ZrTi2Nb2N5 (space group I4mm), (110) surface, 4.4 Å film by HSE => average DOS within approximately ±0.2 eV of the Fermi level 0.297 states/eV per atom
Be1 H2 (space group I-42d, No. 122), neutral O interstitial, 48-atom cell, from the pure elements by HSE (remark: doubtful: it includes the strain energy of another functional's geometry) => formation enthalpy -4.04 eV
Ga1 Hf3 Mn1 Sb2 Zr2 (space group Amm2, No. 38) by GGA-PBEsol => ν_H 0.321, polycrystalline longitudinal sound velocity 4.172 km s⁻¹, polycrystalline transverse sound velocity 2.141 km s⁻¹, Debye temperature Θ_D from the average sound velocity 260.9 K
Au1 Ba2 Ga4 Pt3 (space group P-4m2, No. 115), neutral Pt vacancy defect (4-fold site), 30-atom cell by r2SCAN+SOC => average DOS within approximately ±0.4 eV of the Fermi level 0.557 states/eV per atom
Hg1 Mg1 Te2 (space group I-42d, No. 122) by DFT-LDA => hole effective mass m_h* harmonically averaged over directions 0.160 m₀
AsP3 (space group Cm), sheet, 4 layers by DFT-LDA (remark: doubtful) => E_vac − E_CBM 5.29 eV
Hf1 Si1 W1 (space group Pnma, No. 62), neutral W vacancy defect, 24-atom cell by optB88-vdW => average DOS within approximately ±0.4 eV of the Fermi level 0.386 states/eV per atom
RbLiZnO2 (space group C2/m), (110) surface, 12.7 Å film by GGA-PBEsol => surface energy per unit area 0.84 J m-2